Crystal; Space group; Method; Formation energy [eV/atom]
cubic Cs2NaSbCl6; -; r2SCAN+rVV10; -1.9
HgI2Br8; #12; r2SCAN+rVV10; -0.1